compound & functional & result \\
\hline
B hopping along Si³⁺-O-C(for Si³⁺) at a Si(110)/SiO2 interface, model E (across 21: Si-O-Si 139°) with charge +1 & r2SCAN (VASP, on a learned potential's structure) & formation energy relative to the atom in crystalline Si and a host with the same charge 1.03 eV; energy change in the hop -2.15 eV \\
O hopping along Si⁰-Si²⁺-O at a thick Si(001)/SiO2 interface, model D (entry 16: Si-Si 2.31 Å, Si-O-Si 132°) with charge +1 & PET-MAD (a learned potential) & formation energy relative to the atom in crystalline Si and a host with the same charge -0.613 eV; energy change in the hop 5.19 eV \\
H diffusion hop along the Be–Si³⁺–O path with Be on the Si⁰ site in Si(110)/SiO2 interface model H (entry 52, d(Si–Si) = 2.31 Å, ∠Si–O–Si = 146°) at strain ε = +1.0% and charge q = +1 & PET-MAD (a learned potential) & formation energy relative to the atom in crystalline Si and a host with the same charge -1.92 eV; energy change in the hop 1.06 eV \\
N hopping along Si²⁺-O-Si⁴⁺ at a Si(001)/SiO2 interface, model A (across 27: Si-O-Si 161°) with charge +1 & HSE06 (CP2K, on a learned potential's structure) & formation energy relative to the atom in crystalline Si and a host with the same charge 3.21 eV; migration barrier 0.324 eV \\
O hopping along C(for Si²⁺)-Ge(for Si³⁺)-O at a Si(001)/SiO2 interface, model B (entry 16: Si-Si 2.32 Å, Si-O-Si 138°) at -4.0% strain with charge +1 & HSE06 (VASP, on a learned potential's structure) & formation energy relative to the atom in crystalline Si and a host with the same charge -0.102 eV; energy change in the hop 5.05 eV \\
Na hopping along O-Si⁴⁺-O at a Si(001)/SiO2 interface, model B (around 15: Si-O-Si 143° and 135°) at -1.5% strain with charge +1 & PET-MAD (a learned potential) & formation energy relative to the atom in crystalline Si and a host with the same charge -2.26 eV; energy change in the hop -1.03 eV \\
boron diffusion along the Si²⁺–O–Si⁴⁺ bridge (across site 27, ∠Si–O–Si = 161°) in Si(001)/SiO2 interface model A with a net charge of +1 & PET-MAD (a learned potential) & formation energy relative to the atom in crystalline Si and a host with the same charge 2.33 eV; migration barrier 1.64 eV \\
F jump across site 22 along the 141° Si3+–O–Si4+ linkage in model A of the (111) Si/SiO2 interface with -2.4% applied strain and a net charge of -1 & PET-MAD (a learned potential) & formation energy relative to the atom in crystalline Si and a host with the same charge -1.58 eV; energy change in the hop 0.455 eV \\